CoH6K2Li (P-3m1, trigonal) (at 300 K) was studied in r²SCAN, where its 50% quantile of the κ_L-weighted phonon frequency distribution equals 74 1/cm and its 90% quantile of the κ_L-weighted phonon frequency distribution equals 173 1/cm.
N3TaZn2 (Cmc21, orthorhombic) (at 600 K) was studied in r²SCAN, where its 50% quantile of the κ_L-weighted phonon frequency distribution equals 61 1/cm and its 90% quantile of the κ_L-weighted phonon frequency distribution equals 146 1/cm.
Mg2CdZn2Se5 (Imm2) (at 300 K) was studied in r²SCAN+rVV10, where its 50% quantile of the κ_L-weighted phonon frequency distribution equals 34 1/cm and its 90% quantile of the κ_L-weighted phonon frequency distribution equals 94 1/cm.
Within r²SCAN, YAM (Al2O9Y4) (at 300 K) is found to have a 50% quantile of the κ_L-weighted phonon frequency distribution of 47 1/cm and a 90% quantile of the κ_L-weighted phonon frequency distribution of 136 1/cm.
Within r²SCAN, Ca4SbPO (I4mm) (at 300 K) is found to have a 50% quantile of the κ_L-weighted phonon frequency distribution of 52 1/cm and a 90% quantile of the κ_L-weighted phonon frequency distribution of 250 1/cm.
AsCdGeP (Cc, monoclinic) (at 300 K) was studied in r²SCAN, where its 50% quantile of the κ_L-weighted phonon frequency distribution equals 33 1/cm and its 90% quantile of the κ_L-weighted phonon frequency distribution equals 85 1/cm.
ClOV (Pmmn, orthorhombic) (at 300 K) was studied in r²SCAN+U+rVV10, where its 50% quantile of the κ_L-weighted phonon frequency distribution equals 72 1/cm and its 90% quantile of the κ_L-weighted phonon frequency distribution equals 310 1/cm.
Within r²SCAN+rVV10, ordered InAs0.25P0.75 (Amm2, orthorhombic) (at 300 K) is found to have a 50% quantile of the κ_L-weighted phonon frequency distribution of 40 1/cm and a 90% quantile of the κ_L-weighted phonon frequency distribution of 83 1/cm.
NiO8Se2Sr (R-3, rhombohedral) (at 300 K) was studied in r²SCAN+U, where its 50% quantile of the κ_L-weighted phonon frequency distribution equals 56 1/cm and its 90% quantile of the κ_L-weighted phonon frequency distribution equals 213 1/cm.
Within r²SCAN, marcasite LiO2 (Pnnm) (at 300 K) is found to have a 50% quantile of the κ_L-weighted phonon frequency distribution of 120 1/cm and a 90% quantile of the κ_L-weighted phonon frequency distribution of 273 1/cm.
Ga2SeSi (I-42d, tetragonal) (at 600 K) was studied in r²SCAN, where its 50% quantile of the κ_L-weighted phonon frequency distribution equals 50 1/cm and its 90% quantile of the κ_L-weighted phonon frequency distribution equals 119 1/cm.
Within r²SCAN, AgF6Si (P-1, triclinic) (at 300 K) is found to have a 50% quantile of the κ_L-weighted phonon frequency distribution of 51 1/cm and a 90% quantile of the κ_L-weighted phonon frequency distribution of 248 1/cm.
Sc2Te3 (P-31c, trigonal) (at 300 K) was studied in r²SCAN+rVV10, where its 50% quantile of the κ_L-weighted phonon frequency distribution equals 38 1/cm and its 90% quantile of the κ_L-weighted phonon frequency distribution equals 76 1/cm.
Within r²SCAN+rVV10, PtSn3S8 (R-3m) (at 300 K) is found to have a 50% quantile of the κ_L-weighted phonon frequency distribution of 54 1/cm and a 90% quantile of the κ_L-weighted phonon frequency distribution of 116 1/cm.
Within r²SCAN, N2Sr2Zn (I4/mmm, tetragonal) (at 300 K) is found to have a 50% quantile of the κ_L-weighted phonon frequency distribution of 75 1/cm and a 90% quantile of the κ_L-weighted phonon frequency distribution of 167 1/cm.
Within r²SCAN, AlMgS4Y (Imma, orthorhombic) (at 300 K) is found to have a 50% quantile of the κ_L-weighted phonon frequency distribution of 50 1/cm and a 90% quantile of the κ_L-weighted phonon frequency distribution of 143 1/cm.
Within r²SCAN+U+rVV10, Cl6Cs2NaV (Fm-3m, cubic) (at 300 K) is found to have a 50% quantile of the κ_L-weighted phonon frequency distribution of 36 1/cm and a 90% quantile of the κ_L-weighted phonon frequency distribution of 191 1/cm.
Bi2CaHfO6 (R3, rhombohedral) (at 300 K) was studied in r²SCAN, where its 50% quantile of the κ_L-weighted phonon frequency distribution equals 38 1/cm and its 90% quantile of the κ_L-weighted phonon frequency distribution equals 143 1/cm.
Within r²SCAN, Cu2SeSiTe2 (Cmc21, orthorhombic) (at 300 K) is found to have a 50% quantile of the κ_L-weighted phonon frequency distribution of 32 1/cm and a 90% quantile of the κ_L-weighted phonon frequency distribution of 70 1/cm.
Cl9Nb3Rb2 (C2/m, monoclinic) (at 600 K) was studied in r²SCAN+rVV10, where its 50% quantile of the κ_L-weighted phonon frequency distribution equals 20 1/cm and its 90% quantile of the κ_L-weighted phonon frequency distribution equals 72 1/cm.
Within r²SCAN, As3Ga5S3 (Pmm2, orthorhombic) (at 300 K) is found to have a 50% quantile of the κ_L-weighted phonon frequency distribution of 46 1/cm and a 90% quantile of the κ_L-weighted phonon frequency distribution of 103 1/cm.
Within r²SCAN+rVV10, Cr4Se8Sr (R-3m, rhombohedral) (at 600 K) is found to have a 50% quantile of the κ_L-weighted phonon frequency distribution of 40 1/cm and a 90% quantile of the κ_L-weighted phonon frequency distribution of 90 1/cm.
Within r²SCAN, CuAl2-type FeSn2 (at 600 K) is found to have a 50% quantile of the κ_L-weighted phonon frequency distribution of 51 1/cm and a 90% quantile of the κ_L-weighted phonon frequency distribution of 137 1/cm.
Within r²SCAN+rVV10, Ba2FeS5Sb (Pnma, orthorhombic) (at 600 K) is found to have a 50% quantile of the κ_L-weighted phonon frequency distribution of 32 1/cm and a 90% quantile of the κ_L-weighted phonon frequency distribution of 64 1/cm.
Nb2Se (C2/m) (at 600 K) was studied in r²SCAN, where its 50% quantile of the κ_L-weighted phonon frequency distribution equals 70 1/cm and its 90% quantile of the κ_L-weighted phonon frequency distribution equals 147 1/cm.
Within r²SCAN+U, AsCaCrO5 (C2/c, monoclinic) (at 300 K) is found to have a 50% quantile of the κ_L-weighted phonon frequency distribution of 74 1/cm and a 90% quantile of the κ_L-weighted phonon frequency distribution of 296 1/cm.
GeMgNa2O4 (Pc, monoclinic) (at 300 K) was studied in r²SCAN, where its 50% quantile of the κ_L-weighted phonon frequency distribution equals 62 1/cm and its 90% quantile of the κ_L-weighted phonon frequency distribution equals 152 1/cm.
Within r²SCAN+rVV10, SeTe2Zn3 (Cc, monoclinic) (at 300 K) is found to have a 50% quantile of the κ_L-weighted phonon frequency distribution of 35 1/cm and a 90% quantile of the κ_L-weighted phonon frequency distribution of 85 1/cm.
Ga3Ge2O14Sr3Ta (P321, trigonal) (at 300 K) was studied in r²SCAN, where its 50% quantile of the κ_L-weighted phonon frequency distribution equals 50 1/cm and its 90% quantile of the κ_L-weighted phonon frequency distribution equals 232 1/cm.
Within r²SCAN, α-O7V2Zn2 (C2/c, monoclinic) (at 300 K) is found to have a 50% quantile of the κ_L-weighted phonon frequency distribution of 45 1/cm and a 90% quantile of the κ_L-weighted phonon frequency distribution of 255 1/cm.
Within r²SCAN+U, InMn2O6Sc (R3, rhombohedral) (at 300 K) is found to have a 50% quantile of the κ_L-weighted phonon frequency distribution of 68 1/cm and a 90% quantile of the κ_L-weighted phonon frequency distribution of 172 1/cm.
ordered Hg0.5Cd0.5Se (P-4m2, tetragonal) (at 300 K) was studied in r²SCAN+rVV10, where its 50% quantile of the κ_L-weighted phonon frequency distribution equals 39 1/cm and its 90% quantile of the κ_L-weighted phonon frequency distribution equals 99 1/cm.